* fluorinated (111) surface of cubic bixbyite In2O3 with 3.4 bridging F atoms per nm², surface In atom (bonded to 5 O; 1.2 Å below the surface's top heavy atom; one of 3 alike): r2SCAN on r2SCAN+rVV10 geometries Bader atomic charge q(In) in the electronic ground state 1.89 e, q_Bader(In) with the core hole (hole charge included) 2.30 e